When BaAuSbSe<sub>3</sub> (space group P2<sub>1</sub>/m, No. 11) is calculated with r²SCAN+rVV10, the bulk modulus K is 40 GPa.
We ran r²SCAN+rVV10 on Ta<sub>2</sub>CSe<sub>2</sub> (space group R-3m, No. 166) and found that its bulk modulus K is 70 GPa.
We ran DFT (r2SCAN) on Zr<sub>4</sub>TiSiSb<sub>2</sub> (space group I4/mcm, No. 140) and found that its bulk modulus K is 127 GPa.
When V6AuAl5 (space group Immm) is calculated with DFT (r2SCAN), the bulk modulus K is 125 GPa.
We ran DFT (r2SCAN) on FeTh2Se5 (space group C2/c) and found that its bulk modulus K is 75 GPa.
We ran r²SCAN+rVV10 on BaSb<sub>2</sub> (space group P2<sub>1</sub>/m, No. 11) and found that its bulk modulus K is 34 GPa.
When Ba<sub>5</sub>AlIr<sub>2</sub>O<sub>11</sub> (space group Pnma, No. 62) is calculated with DFT (r2SCAN), the bulk modulus K is 90 GPa.
When AgZn<sub>2</sub>AlSe<sub>4</sub> (space group I-42m, No. 121) is calculated with DFT (r2SCAN), the bulk modulus K is 63 GPa.
We ran r²SCAN+U on SrCrTi(PO<sub>4</sub>)<sub>3</sub> (space group R3c, No. 161) and found that its bulk modulus K is 135 GPa.
We ran r²SCAN+rVV10 on C<sub>5</sub>H<sub>5</sub>Cl<sub>2</sub>CuNO (space group P2<sub>1</sub>/c, No. 14) and found that its bulk modulus K is 14 GPa.
We ran DFT (r2SCAN) on Nb<sub>2</sub>Pd<sub>3</sub> (space group I4/mmm, No. 139) and found that its bulk modulus K is 195 GPa.
When Sc5GeS5 (space group C2/m) is calculated with DFT (r2SCAN), the bulk modulus K is 84 GPa.
We ran DFT (r2SCAN) on TiTaVRh (space group P4mm, No. 99) and found that its bulk modulus K is 176 GPa.
When Pd<sub>6</sub>In<sub>2</sub>Sb (space group P-62m, No. 189) is calculated with DFT (r2SCAN), the bulk modulus K is 134 GPa.
We ran r²SCAN+U on Na<sub>5</sub>Co<sub>3</sub>F<sub>14</sub> (space group P2<sub>1</sub>/c, No. 14) and found that its bulk modulus K is 45 GPa.
We ran DFT (r2SCAN) on AgAsSeS (space group Pm) and found that its bulk modulus K is 41 GPa.